an isolated pair of neutral K and Tl atoms, lowest electronic state found, spin-unrestricted by scalar-relativistic r2SCAN -> ⟨S²⟩(R = 0.3 Å) 0.00, ⟨S²⟩(R = 0.35 Å) 0.00, ⟨S²⟩(R = 0.4 Å) 0.00, ⟨S²⟩(R = 0.45 Å) 0.00, ⟨S²⟩(R = 0.5 Å) 6.01, ⟨S²⟩(R = 0.6 Å) 6.00